| formula | system | method | shortest bond from adsorbate Si to surface Ir [Å] |
|---|---|---|---|
| trisilylamine adsorbed on bare Ir(111) | coverage 0.98 per nm², reacted: split into Si3NH3 (on Ir) and 6 × H (on Ir), 6 Si-H bonds opened | rev-vdW-DF2 | 2.33 |